{"compound": "Pd4AgSn(1 0 0) slab", "space_group": "C2/m", "system": "thickness t = 4.2 Å", "method": "DFT-PBEsol", "calculated bandgap energy [eV]": 0.00}
{"compound": "Ga4AlN2P3(11-20) slab", "space_group": "R3m", "system": "thickness t = 7.2 Å", "method": "DFT-r2SCAN", "calculated bandgap energy [eV]": 1.46}
{"compound": "rhombohedral LaAlO3", "space_group": "R-3c", "system": "molybdenum-for-aluminum substitution (Mo_Al), 1 of 8 replaced", "method": "r2SCAN+rVV10", "substitution energy E_sub [eV]": 4.99}
{"compound": "SnGe4Si", "space_group": "I-4m2", "method": "HSEsol", "calculated direct band gap [eV]": 0.554}
{"compound": "MgAu5As", "space_group": "P4/mmm", "system": "neutral vacant gold site (Va_Au) (10-fold site), 28-atom simulation cell, with respect to the elemental phases", "method": "DFT-HSE06", "remark": "doubtful: it includes the strain energy of another functional's geometry", "defect formation energy [eV]": 0.42}
{"compound": "VBr2", "space_group": "P-3m1", "system": "neutral interstitial helium (He_i), 27-atom simulation cell", "method": "r2SCAN+D3(BJ)", "remark": "not the ground state", "largest displacement magnitude among host-lattice atoms [Å]": 0.034}
{"compound": "In2PSb", "space_group": "Ima2", "system": "(100) surface, 10.9 Å film", "method": "HISS+SOC", "electron affinity χ [eV]": 3.96}
{"compound": "Cs2AcYTe4", "space_group": "Imm2", "method": "DFT-r2SCAN", "ΔHf [eV/atom]": -1.72}